Y6Bi17CrO36 (P1) was studied in r2SCANh, where its heat of formation equals -1.88 eV atom⁻¹.

Within r²SCAN, Cr<sub>5</sub>SiB<sub>2</sub> (I4/mcm) is found to have a heat of formation of -0.27 eV atom⁻¹.

Li2HgSiTe4 (I-42m) was studied in HSE06+D3, where its heat of formation equals -0.52 eV atom⁻¹.

Within r²SCAN, CoS (F-43m) is found to have a heat of formation of -0.51 eV atom⁻¹. When CoS (α) is measured, the formation enthalpy is -19.3 kcal/mol (298 K, precipitated).